Crystal & Symmetry & Case & Theory & Remark & Result \\
\hline
Sr$_{8}$Co$_{3}$Ru & Pm$\bar{3}$m, #221 & on the lattice of Sr8RuIr3 & MACE-MPA-0 (machine-learned potential) & without LO-TO splitting & ω$_{max}$(Γ) 117 cm⁻¹ \\
LiYAuIn & F$\bar{4}$3m, #216 & - & PBEsol & doubtful: the gap is so narrow that the bands may be crossed or inverted & computed direct gap E$_{g}$,dir 1.078 eV \\
Zn$_{7}$S$_{6}$Se & R3m, #160 & - & r2SCAN & - & harmonic mean of the directional hole effective masses 0.461 m_0 \\
Zr2PtPdGe2 & P-6m2 & - & mBEEF & - & heat of formation -0.94 eV per atom \\